We ran r2SCAN meta-GGA on a Vac_Mn[0] center in MgAg2MnO4 (#10) (32-atom simulation cell, with respect to the elemental phases) and found that its formation energy E_f is 9.9 eV.

We ran r²SCAN+SOC on a Vac_W[0] center in WTiMo2Te8 (#187) (48-atom simulation cell, with respect to the elemental phases) (remark: doubtful: it includes the strain energy of another functional's geometry) and found that its formation energy E_f is 2.3 eV.